Computed values

Within mBJ, Ga3AlAs3Sb (space group Pm) is found to have a directionally averaged hole effective mass (harmonic mean) of 0.186 m_e.